Computed values

zinc-blende SiGe (space group F-43m), Co on Si's site, an ordered alloy, charge -2, spin 3/2, about Td symmetry, nucleus: Si with 4 Ge at 2.39 to 2.41 Å, 3.92 Å from the atom with the most spin, mean of 12 alike by HSE06 hybrid DFT (remark: rough, as it's sensitive to the k-mesh; the isotropic part lacks core polarization) → ²⁹Si Fermi contact term -5.58 MHz, anisotropic HF interaction constant b for ²⁹Si (defined by A∥ = a + 2b) -0.54 MHz
4H-silicon carbide (space group P6<sub>3</sub>mc, No. 186), Si–Ga defect pair (Si<sub>C</sub>–Ga<sub>Si</sub>), 4H polytype, charge 0, spin 1/2, on the hexagonal site of Si and the quasi-cubic site of C, about Cs symmetry, nucleus: Si with 3 Si at 2.15 to 2.16 Å and 1 Ga at 2.29 Å, part of the defect and with the most spin by r2SCAN on HSE06 geometries (remark: the isotropic part lacks core polarization) → ²⁹Si Fermi contact term -58.0 MHz, anisotropic HF interaction constant b for ²⁹Si (defined by A∥ = a + 2b) -53.8 MHz
diamond cubic silicon, Ga–Au defect pair (Ga<sub>Si</sub>–Au<sub>Si</sub>), charge +1, spin 1/2, about Cs symmetry, nucleus: Si with 3 Si at 2.33 to 2.37 Å and 1 Au at 2.44 Å, 4.09 Å from the atom with the most spin, mean of 2 alike by r2SCAN on HSE06 geometries (remark: rough, as it's sensitive to the k-mesh; the isotropic part lacks core polarization) → ²⁹Si Fermi contact term -19.8 MHz, anisotropic HF interaction constant b for ²⁹Si (defined by A∥ = a + 2b) -8.74 MHz
alpha-quartz silica (space group P3<sub>2</sub>21, No. 154), S–Al defect pair (S<sub>O</sub>–Al<sub>Si</sub>), charge +2, spin 1/2, about C1 symmetry, nucleus: Si with 3 O at 1.58 to 1.59 Å and 1 S at 2.35 Å, 2.35 Å from the atom with the most spin by HSE06 hybrid DFT (remark: the isotropic part lacks core polarization) → ²⁹Si Fermi contact term 19.4 MHz, anisotropic HF interaction constant b for ²⁹Si (defined by A∥ = a + 2b) 0.72 MHz
beta-silicon nitride (space group P6<sub>3</sub>/m, No. 176), Si–O defect pair (Si<sub>N</sub>–O<sub>N</sub>), charge -1, spin 1/2, on the N site with 3 Si at a mean 1.74 Å and the N site with 3 Si at a mean 1.74 Å, about C1 symmetry, nucleus: Si with 3 N at 1.74 to 1.78 Å and 1 Si at 2.19 Å, 4.72 Å from the atom with the most spin by r2SCAN on HSE06 geometries (remark: the isotropic part lacks core polarization) → ²⁹Si Fermi contact term -253 MHz, anisotropic HF interaction constant b for ²⁹Si (defined by A∥ = a + 2b) -16.0 MHz
HfSiO4 (space group I41/amd), Sn on Hf's site, charge +1, spin 1/2, about C1 symmetry, nucleus: Si with 4 O at 1.60 to 1.66 Å, 1.66 Å from the atom with the most spin by PBEsol on HSE06 geometries (remark: the isotropic part lacks core polarization) → ²⁹Si Fermi contact term 14.9 MHz, anisotropic HF interaction constant b for ²⁹Si (defined by A∥ = a + 2b) -0.63 MHz